Calculated properties

When Hf1 In1 Ir1 Mg1 (F-43m) is calculated with DFT-r2SCAN, the volume is 17.7 Å³/atom.